Simulation summary

r2SCAN+rVV10 predicts that C₁₂H₁₂Eu₂O₁₆ [P1̄, No. 2] has a net magnetization of 0.14 μB/atom.